DFT results

Crystal; Symmetry; Case; Theory; Result
Zn₂BeNi₃; P4/mmm, No. 123; spin-orbit: if heavy; r²SCAN; "phonon-limited resistivity at 300 K along the best direction in r2SCAN, with any correction for spin-orbit coupling 3.08 μΩ cm; ratio of the highest to the lowest resistivity by direction in r2SCAN, with any correction for spin-orbit coupling 1.71; phonon-limited resistivity at 77 K by Ziman's formula 0.53 μΩ cm; rise of the phonon-limited resistivity with temperature at 300 K in r2SCAN, with any correction for spin-orbit coupling 0.388 % per K; Drude lifetime of the electrons at 300 K in r2SCAN, with any correction for spin-orbit coupling 30.1 fs; plasma energy in r2SCAN, with any correction for spin-orbit coupling 6.19 eV"
Sc₄N₃; R3̄m, No. 166; -; r²SCAN; phonon-limited resistivity at 300 K along the best direction in r2SCAN, with any correction for spin-orbit coupling 16.69 μΩ cm
LiSc5Zr3N9; Imm2; spin-orbit: if heavy; r²SCAN; "phonon-limited resistivity at 300 K along the best direction in r2SCAN, with any correction for spin-orbit coupling 16.53 μΩ cm; ratio of the highest to the lowest resistivity by direction in r2SCAN, with any correction for spin-orbit coupling 1.41; phonon-limited resistivity at 77 K by Ziman's formula in r2SCAN, with any correction for spin-orbit coupling 0.77 μΩ cm; rise of the phonon-limited resistivity with temperature at 300 K 0.526 % per K; Drude lifetime of the electrons at 300 K in r2SCAN, with any correction for spin-orbit coupling 21.4 fs; plasma energy in r2SCAN, with any correction for spin-orbit coupling 3.38 eV"
Ti2InC; R-3m; spin-orbit: if heavy; r²SCAN; "phonon-limited resistivity at 300 K along the best direction in r2SCAN, with any correction for spin-orbit coupling 10.52 μΩ cm; ratio of the highest to the lowest resistivity by direction in r2SCAN, with any correction for spin-orbit coupling 3.73; phonon-limited resistivity at 77 K by Ziman's formula in r2SCAN, with any correction for spin-orbit coupling 1.27 μΩ cm; rise of the phonon-limited resistivity with temperature at 300 K in r2SCAN, with any correction for spin-orbit coupling 0.429 % per K; Drude lifetime of the electrons at 300 K in r2SCAN, with any correction for spin-orbit coupling 25.9 fs; plasma energy in r2SCAN 3.68 eV"
Cu6Zn2Al; Cmmm; -; r²SCAN; phonon-limited resistivity at 300 K along the best direction in r2SCAN, with any correction for spin-orbit coupling 4.08 μΩ cm
LiTi6C5O2; R3m; -; r²SCAN; phonon-limited resistivity at 300 K along the best direction in r2SCAN, with any correction for spin-orbit coupling 24.14 μΩ cm
Sc₂AsSe; I4₁/amd, No. 141; spin-orbit: if heavy; r²SCAN; "phonon-limited resistivity at 300 K along the best direction in r2SCAN, with any correction for spin-orbit coupling 18.11 μΩ cm; ratio of the highest to the lowest resistivity by direction in r2SCAN, with any correction for spin-orbit coupling 1.47; phonon-limited resistivity at 77 K by Ziman's formula in r2SCAN, with any correction for spin-orbit coupling 2.38 μΩ cm; rise of the phonon-limited resistivity with temperature at 300 K in r2SCAN, with any correction for spin-orbit coupling 0.377 % per K; Drude lifetime of the electrons at 300 K in r2SCAN, with any correction for spin-orbit coupling 12.7 fs; plasma energy in r2SCAN, with any correction for spin-orbit coupling 4.36 eV"
Cu₃Ge; P6₃/mmc, No. 194; spin-orbit: if heavy; r²SCAN; "phonon-limited resistivity at 300 K along the best direction in r2SCAN, with any correction for spin-orbit coupling 6.86 μΩ cm; ratio of the highest to the lowest resistivity by direction in r2SCAN, with any correction for spin-orbit coupling 1.18; phonon-limited resistivity at 77 K by Ziman's formula in r2SCAN, with any correction for spin-orbit coupling 1.29 μΩ cm; rise of the phonon-limited resistivity with temperature at 300 K in r2SCAN, with any correction for spin-orbit coupling 0.356 % per K; Drude lifetime of the electrons at 300 K in r2SCAN, with any correction for spin-orbit coupling 13.0 fs; plasma energy in r2SCAN, with any correction for spin-orbit coupling 7.01 eV"
C15 Zn₂Mg; Fd3̄m, No. 227; spin-orbit: if heavy; r²SCAN; "phonon-limited resistivity at 300 K along the best direction in r2SCAN, with any correction for spin-orbit coupling 6.45 μΩ cm; ratio of the highest to the lowest resistivity by direction in r2SCAN, with any correction for spin-orbit coupling 1.00; phonon-limited resistivity at 77 K by Ziman's formula in r2SCAN, with any correction for spin-orbit coupling 1.03 μΩ cm; rise of the phonon-limited resistivity with temperature at 300 K in r2SCAN, with any correction for spin-orbit coupling 0.361 % per K; Drude lifetime of the electrons at 300 K in r2SCAN, with any correction for spin-orbit coupling 18.9 fs; plasma energy in r2SCAN, with any correction for spin-orbit coupling 6.34 eV"
Zr₆C₂ON₂; C2/m, No. 12; spin-orbit: if heavy; r²SCAN; "phonon-limited resistivity at 300 K along the best direction in r2SCAN, with any correction for spin-orbit coupling 25.87 μΩ cm; ratio of the highest to the lowest resistivity by direction in r2SCAN, with any correction for spin-orbit coupling 1.99; phonon-limited resistivity at 77 K by Ziman's formula in r2SCAN, with any correction for spin-orbit coupling 3.09 μΩ cm; rise of the phonon-limited resistivity with temperature at 300 K in r2SCAN, with any correction for spin-orbit coupling 0.441 % per K; Drude lifetime of the electrons at 300 K in r2SCAN, with any correction for spin-orbit coupling 12.8 fs; plasma energy in r2SCAN 3.22 eV"
TiBeSi; Imma; spin-orbit: if heavy; r²SCAN; "phonon-limited resistivity at 300 K along the best direction in r2SCAN, with any correction for spin-orbit coupling 16.54 μΩ cm; ratio of the highest to the lowest resistivity by direction in r2SCAN, with any correction for spin-orbit coupling 1.62; phonon-limited resistivity at 77 K by Ziman's formula in r2SCAN, with any correction for spin-orbit coupling 1.12 μΩ cm; rise of the phonon-limited resistivity with temperature at 300 K 0.444 % per K; Drude lifetime of the electrons at 300 K in r2SCAN, with any correction for spin-orbit coupling 43.9 fs; plasma energy in r2SCAN, with any correction for spin-orbit coupling 2.26 eV"
B1 ScSe; -; -; r²SCAN; phonon-limited resistivity at 300 K along the best direction in r2SCAN, with any correction for spin-orbit coupling 55.80 μΩ cm
Al₄Co₃Fe₃Si₂; Imm2, No. 44; spin-orbit: if heavy; r²SCAN; "phonon-limited resistivity at 300 K along the best direction in r2SCAN, with any correction for spin-orbit coupling 2.57 μΩ cm; ratio of the highest to the lowest resistivity by direction in r2SCAN, with any correction for spin-orbit coupling 1.04; phonon-limited resistivity at 77 K by Ziman's formula in r2SCAN, with any correction for spin-orbit coupling 0.15 μΩ cm; rise of the phonon-limited resistivity with temperature at 300 K in r2SCAN, with any correction for spin-orbit coupling 0.452 % per K; Drude lifetime of the electrons at 300 K in r2SCAN, with any correction for spin-orbit coupling 111.3 fs; plasma energy in r2SCAN, with any correction for spin-orbit coupling 4.10 eV"
RhLaC; P4₂/mmc, No. 131; spin-orbit: if heavy; r²SCAN; "phonon-limited resistivity at 300 K along the best direction in r2SCAN, with any correction for spin-orbit coupling 11.48 μΩ cm; ratio of the highest to the lowest resistivity by direction in r2SCAN, with any correction for spin-orbit coupling 4.52; phonon-limited resistivity at 77 K by Ziman's formula in r2SCAN, with any correction for spin-orbit coupling 2.55 μΩ cm; rise of the phonon-limited resistivity with temperature at 300 K 0.403 % per K; Drude lifetime of the electrons at 300 K in r2SCAN, with any correction for spin-orbit coupling 15.0 fs; plasma energy in r2SCAN, with any correction for spin-orbit coupling 4.59 eV"
Al₄Si; I4/m, No. 87; -; r²SCAN; phonon-limited resistivity at 300 K along the best direction in r2SCAN, with any correction for spin-orbit coupling 4.99 μΩ cm
Al₆Cu₃Co; P3̄m1, No. 164; spin-orbit: if heavy; r²SCAN; "phonon-limited resistivity at 300 K along the best direction in r2SCAN, with any correction for spin-orbit coupling 7.73 μΩ cm; ratio of the highest to the lowest resistivity by direction in r2SCAN, with any correction for spin-orbit coupling 1.44; phonon-limited resistivity at 77 K by Ziman's formula in r2SCAN, with any correction for spin-orbit coupling 0.80 μΩ cm; rise of the phonon-limited resistivity with temperature at 300 K in r2SCAN, with any correction for spin-orbit coupling 0.402 % per K; Drude lifetime of the electrons at 300 K in r2SCAN, with any correction for spin-orbit coupling 28.9 fs; plasma energy in r2SCAN 4.43 eV"